DFT results

| crystal | space group | case | functional | remark | result |
|---|---|---|---|---|---|
| AlN | - | $\mathrm{N_{i}}$, charge 0, spin 1/2, about Cs symmetry, nucleus: N with 4 Al at 1.85 to 1.92 Å, 3.72 Å from the atom with the most spin, mean of 2 alike | PBEsol on HSE06 geometries | - | a$_{iso}$(¹⁴N) 3.58 MHz; ¹⁴N anisotropic hyperfine constant b (A∥ = a + 2b) 1.49 MHz; ¹⁴N NQCC -0.54 MHz; net spin within the atom's Voronoi cell 0.027 electrons |
| amorphous InGaZnO_x (In/Ga/Zn molar ratio 1/3/2) | - | O atom (bonded to 1 In, 1 Ga and 1 Zn; 2.95 Å from the defect) at an O vacancy (charge 0; the missing O was bonded to 2 In and 1 Ga; nearest metals In at 1.6 Å, Ga at 1.9 Å, In at 2.0 Å, Ga at 3.2 Å and Ga at 3.2 Å) | LAK on r2SCAN geometries | such values missed their lab check; a learned potential made the glass | ¹⁷O NMR quadrupolar coupling parameter C_Q 4.26 MHz |
| hydrogenated amorphous carbon with 36 atomic percent hydrogen (simulated as C$_{96}$H$_{54}$) | - | one CH4 molecule, at rest in the lowest-energy site of one cell, centered 2.63 Å from the nearest atom of the pristine glass, shortest H–H contact 2.10 Å | r2SCAN+rVV10 | the glass is a bond-switching model | molecular Bader charge -0.01 e; longest molecular bond length 1.094 Å; max. glass-atom displacement 0.07 Å; strain energy of the glass network 0.01 eV |
| Si | - | $\mathrm{Fe_{Si}}$, charge 0, spin 2, about Cs symmetry, nucleus: Si with 4 Si at 2.33 to 2.36 Å, 3.9 Å from the atom with the most spin, mean of 2 alike | DFT-HSE06 | the isotropic part lacks core polarization | eigenvalue of A(²⁹Si) closest to zero -3.01 MHz; intermediate-magnitude principal value of the ²⁹Si hyperfine tensor -3.28 MHz; silicon-29 hyperfine interaction along the principal axis of strongest coupling -6.02 MHz |
| the gas-phase reaction GaCl2(dmae) → GaCl2 + dmae | - | dmae: 2-dimethylaminoethoxo | PBE0-D3(BJ) | - | d(Ga-O) to the leaving ligand in the reactant 1.810 Å; d(Ga-N) to the leaving ligand in the reactant 2.077 Å; total Mayer-Wiberg bond order to the leaving ligand 1.13; total Bader charge of the departing ligand in the reactant complex -0.50 e; non-ZPE-corrected dissociation energy to fragments in their unrelaxed geometries 488 kJ/mol |
| gas-phase dissociative ionization e⁻ + Ga(vinyl)2 → Ga(vinyl) + C2H3⁺ + 2 e⁻ | - | - | B2GP-PLYP-D3(BJ)//ωB97X-D3(BJ) | not checked against measurements | reaction threshold energy from thermochemistry at 0 K 10.37 eV |
| amorphous Al2O3 with 7.2 OH per nm² | - | reaction [C6H5N]H* + AlMe3 → [C6H5N]AlMe2* + CH4 (AlMe3 = trimethylaluminium) at a full inhibitor layer of aniline (bound by aniline + OH* → C6H6N* + H2O; 4.5 per nm²), less one molecule per cell,, 1.11 nm² cell, gas at 10 Pa | transition-state theory on rev-vdW-DF2//r2SCAN+rVV10 | not checked against measurements; one patch of a glass that a learned potential made; the slab has a lower form; with estimated vibrations | log10(net TOF / s⁻¹) at 150 °C, without competing reactions -3.6; log10(net TOF / s⁻¹) at 250 °C, without competing reactions -3.4; log10(net TOF / s⁻¹) at 350 °C, without competing reactions -3.3 |
| hydroxylated monoclinic HfO2(-111), with 2.3 terminal OH and 2.3 bridging OH per nm² | - | O atom (bonded to C, and to Hf of the surface; one of 2 alike) of intact adsorbed CO2, coverage 0.76 per nm² | r2SCAN+rVV10 | at best metastable, as a reacted form is lower | oxygen–carbon bond length 1.24 Å; length of the O-Hf bond to the substrate 2.35 Å; height relative to the topmost heavy atom of the surface before adsorption 0.3 Å |
| amorphous InGaZnO_x (In/Ga/Zn molar ratio 2/1/2) | - | O atom (neighbours Ga at 1.88 Å (which has 3 O), Ga at 1.88 Å (5 O), Zn at 2.32 Å (5 O), In at 2.51 Å (5 O); 3.17 Å from the defect) at an O vacancy (charge +1; the missing O was bonded to 1 In and 2 Ga; nearest metals Ga at 1.6 Å, Ga at 2.0 Å, In at 2.5 Å, Zn at 3.4 Å and Zn at 3.5 Å) | LAK on r2SCAN geometries | a learned potential made the glass; the structure isn't a minimum in HSE06; it may ionize in a larger cell; this form is never the stable one in HSE06 | s-projected atomic spin population (PAW sphere) 0.004 electrons; α minus β p-electron population in the atom's PAW sphere 0.053 electrons |
| amorphous In-Ga-Zn oxide (In:Ga:Zn = 3:2:1) | - | O atom (bonded to 1 In and 2 Ga; 3.74 Å from the defect) at interstitial H (charge +1; as a hydroxyl; nearest metals Ga at 2.4 Å, Zn at 2.5 Å, Ga at 3.1 Å, In at 3.2 Å and Zn at 3.7 Å) | HSE06 on r2SCAN geometries | such values missed their lab check; a learned potential made the glass | ¹⁷O NMR quadrupolar coupling parameter C_Q 5.59 MHz |
| gaseous GaH(OH2) | - | name: aquahydridogallium | ωB97X-D3(BJ) | - | central atom–ligand distance d(Ga–H) 1.689 Å; distance between the gallium and oxygen atoms 2.415 Å; angle subtended at Ga by H and O 78 degrees |
| freestanding ZrO$_2$ membrane with (100) faces and 6 cation layers, derived from the antipolar orthorhombic Pbca polymorph | - | planes indexed in a 10.1 × 5.3 × 5.1 Å lattice, strained by -3% along both in-plane axes, bare surfaces | one-shot HSE06 on r2SCAN+rVV10 orbitals and geometries | not checked against measurements; the k-mesh can miss a band edge | electron affinity from the bulk CBM, averaged over both surfaces 3.13 eV |
| the reaction Ti(NH)Cl* + H* → Ti(NH)* + HCl* on N/Ti-terminated TiN(100) | - | - | r2SCAN+rVV10//rev-vdW-DF2 | the same calculation in rev-vdW-DF2 missed its lab check; the saddle is only one stage's, and another may be higher; freeing the products takes more than this barrier; a lower minimum lies just before the saddle; DFT didn't follow the whole path; a reactant or product has no intact minimum | barrier height from the separately adsorbed reactants 2.61 eV |
| a-InGaZnO$_4$ (low density, 4.75 g/cc) | - | 9 non-hydroxyl O atoms (those within 4 Å of the defect) at interstitial H (charge +1; as a hydroxyl; nearest metals Ga at 2.4 Å, In at 2.7 Å, Ga at 3.3 Å, Zn at 3.5 Å and Ga at 3.7 Å) | DFT-r2SCAN | not checked against measurements; a learned potential made the glass; without the cell's charged background, about 0.2 eV higher per unit of positive charge | mean initial-state chemical shift in O 1s binding energy with respect to the same sites in the defect-free host 0.16 eV |
| gas-phase decomposition of the GeCl$_3$(NiPr$_2$)⁻ anion to NiPr$_2$⁻ and neutral GeCl$_3$ | - | - | ωB97M-V//ωB97X-D3(BJ) | not checked against measurements | ΔE$_{diss}$(0 K) 3.64 eV |
| amorphous form of In$_2$O$_3$ | - | O atom (bonded to 4 In; 3.28 Å from the defect) at an O vacancy holding two H (charge 0; as two H on metals; the missing O was bonded to 4 In; nearest metals In at 2.1 Å, In at 2.4 Å, In at 2.7 Å, In at 2.8 Å and In at 3.5 Å) | LAK on r2SCAN geometries | such values missed their lab check; a learned potential made the glass; includes a lasting rearrangement of the glass | ¹⁷O NMR quadrupolar coupling parameter C_Q -2.02 MHz |
| molybdenite (MoS$_2$) | #194 | $\mathrm{Sc_{Mo}}$ | r2SCAN+rVV10 | - | number of unpaired electrons in the 0 charge state 1; number of unpaired electrons in the -1 charge state 0.0; number of unpaired electrons in the -2 charge state 1; number of unpaired electrons in the -3 charge state 0.0; Sc local moment for q = 0 (PAW sphere) 0.06 μB; Sc local moment for q = -2 (PAW sphere) 0.06 μB |
| gas-phase dissociative ionization e⁻ + InCl(NEtMe) → In(NEtMe) + Cl⁺ + 2 e⁻ | - | - | B2GP-PLYP-D3(BJ)//ωB97X-D3(BJ) | not checked against measurements | reaction threshold energy from thermochemistry at 0 K 15.24 eV |
| Si$_{0.5}$Ge$_{0.5}$(100)-(2×1):H (one H per dimer atom) | - | etch step (*Ge)2(*GeH)Si(OH) + H2O(g) → (*Ge)(*GeH)Si(OH)2 + *GeH (H2O breaking the Si-Ge back bond), Si site with initial bond lengths Si-O 1.66 Å and Si-Ge 2.39, 2.39, 2.46 Å, breaking the 2.39 Å bond, 1.22 nm² cell | HSE06-D3(BJ)//r2SCAN+rVV10 | not checked against measurements; one random arrangement of the alloy | ΔE$_{ads}$ prior to reaction (< 0 when bound) -0.50 eV; E(product) − E(separated reactants) -0.20 eV; energy of reaction from isolated reactants to product at the most favorable site sampled -0.25 eV |
| c-[CH$_2$CH$_2$CH$_2$CH$_2$CH$_2$CH$_2$] adsorbed on Al$_3$Ti(110) with Al termination | - | - | detailed balance with unit sticking on rev-vdW-DF2 | this method missed its lab check on binding energies | log10 of the desorption rate constant in s⁻¹ at 200 °C 11.3; log10 of the desorption rate constant in s⁻¹ at 300 °C 11.8; log10 of the desorption rate constant in s⁻¹ at 400 °C 12.2 |
| elementary step cyclo[CH$_2$CH$_2$CH$_2$CH$_2$CH$_2$CH$_2$CH$_2$CH$_2$]* → cyclo[CH$_2$CH$_2$CH$_2$CH$_2$CH$_2$CH$_2$CH$_2$CH]* + H* on the Ir(211) surface | - | - | harmonic transition-state theory on RPBE//rev-vdW-DF2 | - | common logarithm of the rate constant of the back reaction in s⁻¹ per site, at 300 °C and unit coverages 5.6; log10 of the fraction of gas-phase collisions with the surface that lead to reaction at 300 °C -9.4 |
| reaction Al(C2H5)3* → Al(C2H5)2* + C2H5* on Al-terminated θ-CuAl2(001) precovered with 1.1 dmap per nm² | - | 1.83 nm² cell, dmap: 1-dimethylamino-2-propoxide | harmonic transition-state theory on r2SCAN+rVV10//rev-vdW-DF2 | the same calculation in rev-vdW-DF2 missed its lab check on clean surfaces' barriers; it may split as it lands; the saddle has no imaginary mode on a rigid slab; the saddle is mainly another motion than the bond's breaking; may be too fast, as any rise to the separated fragments isn't counted | base-10 logarithm of the forward reaction rate constant in s⁻¹ at 200 °C 10.3; base-10 logarithm of the forward reaction rate constant in s⁻¹ at 300 °C 10.6; base-10 logarithm of the forward reaction rate constant in s⁻¹ at 400 °C 10.8 |
| N on O's site in a stack of amorphous HfO2 and amorphous SiO2 between TiN(001) electrodes with 1.7 more O per nm² | - | 2.0 Å from the outermost electrode plane at interface 1 (with a-HfO$_2$), site bonded to 2 Hf and 1 Ti, 8.6×10¹³ cm⁻² | DFT-r2SCAN | one site in one model; not checked against measurements | E$_{form}$ (E$_F$ = electrode Fermi level, μ referenced to molecular N$_2$ and O$_2$) 3.37 eV |
| Tl substituting for Au at the Σ7 (321)[-111] symmetric tilt grain boundary in fcc Au | - | GB area per Tl atom 0.32 nm², pulled perpendicular to the GB at 0 K with Poisson contraction suppressed, GBs spaced 12 Å apart in a 44-site bicrystal of minimum transverse size 5.1 Å | DFT-r2SCAN | not checked against measurements; the boundary with Tl gave way in part first, so it may depend much on the loading steps | change in ideal tensile strength relative to the clean grain boundary -33.8 % |
| amorphous SiO2 with 4.1 Si-CH3 per nm² | - | C atom (in a molecule with no bond to the surface; bonded to H and 2 C; one of 5 alike) of intact adsorbed aniline, coverage 0.69 per nm² | PBEsol ΔSCF on r2SCAN+rVV10 geometries | not checked against measurements; one small patch, and a learned potential made the glass | core-level C 1s binding-energy shift (relative to C bonded to H and 2 C in gaseous aniline, 1.39 and 1.40 Å from its heavy neighbours) -1.21 eV |
| (0001) face of bare ruthenium | - | ordered monolayer of the alcohol C18H38O (R-OH → RO* + ½ H2, R = octadecyl), 3.97 molecules/nm², 1 per cell | BEEF-vdW on rev-vdW-DF2 geometries | not checked against measurements | energy of reaction per attached molecule starting from the unfunctionalised substrate and the gas (negative if downhill) -1.71 eV; surface work function prior to functionalisation 5.23 eV |
| (0001)-oriented β-Si$_3$N$_4$ with 6.0 NH$_2$ and 6.0 NH surface species per nm² | - | band of the antisymmetric N-H stretch of weakly hydrogen-bonded NH2 bonded to Si (7 modes per cell) at the reacting site before the step N-H* + MoF6 → N-MoF5* + HF, 1.5 nm² surface cell | r2SCAN+rVV10 | not checked against measurements | IR intensity per cell with the field normal to the surface 26 km/mol |
| electron-attachment-induced fragmentation of vapor-phase MoCl$_2$Br$_3$ into MoClBr$_3$⁻ and neutral Cl | - | - | PBE0-D3(BJ)//ωB97X-D3(BJ) | not checked against measurements | reaction threshold energy from thermochemistry at 0 K -0.94 eV |
| Si2Cl6 adsorbed on Si-terminated CoSi2(111) precovered with 2.7 Co per nm² | - | 1.12 nm² cell | rev-vdW-DF2 | - | shortest Cl–Co bond length between adsorbate and surface 2.33 Å; largest Cl-Si bond length inside the adsorbate 2.10 Å; length of the Si–Si bond in the adsorbed state 2.37 Å |
| oxygen vacancy in amorphous Ga–Zn–O (Ga:Zn = 1:1) | - | - | HISS | a learned potential made the glass; not checked against measurements | standard deviation over sites of the Fermi level at which charge states +2 and 0 have equal formation energy 0.48 eV; standard deviation over sites of the transition level ε(+2/0), including any exothermic hop at each charge 0.39 eV; standard deviation over sites of the +2/0 transition level, both charges at one site 0.39 eV |
| wurtzite CdSe | P63mc | Hf on Cd's site, with the pure elements as reservoirs | DFT-HSE06 | a hybrid suits this metal reservoir poorly; not checked against measurements | ΔH$_f$ (E$_F$ = E$_{VBM}$ + E$_g$/2) -1.40 eV; most stable charge state with the Fermi level at midgap 2 e; defect formation energy of the +2 charge state for E$_F$ at the valence band edge -2.98 eV |
| clean GaN(10-10) | - | reaction C3H8(g) → CH(CH3)2* + H* (dissociative adsorption; CH(CH3)2 goes to the Ga atom and H to the N atom) at two bonded surface atoms (bare Ga and bare N), 1.32 nm² cell | RPBE//r2SCAN+rVV10 | not checked against measurements | adsorption energy of the reactant before it reacts (negative values mean binding) 0.29 eV; energy of the product relative to the separated reactants -0.84 eV |